First-principles data

## MnVO2F4 [No. 1]
r2SCAN+U results
E_form: -2.63 eV per atom

## BaCrMn3As3 [No. 67]
r²SCAN results
E_form: -0.71 eV per atom

## V2Ni3Si [P63/mmc], no spin
r²SCAN results
E_form: -0.37 eV per atom

## Zr3I5Cl [No. 12]
r2SCAN+rVV10 results
E_form: -1.20 eV per atom

## BaSrScNbO6 [No. 84]
HSE06 results
E_form: -3.23 eV per atom

## Ba2Zn2Te3F2 [No. 119]
r²SCAN results
E_form: -2.12 eV per atom

## AgCuO2 [C2/m]
r²SCAN results
E_form: -0.48 eV per atom

## Na2LiBN2 [P42/mnm]
PBE results
E_form: -0.54 eV per atom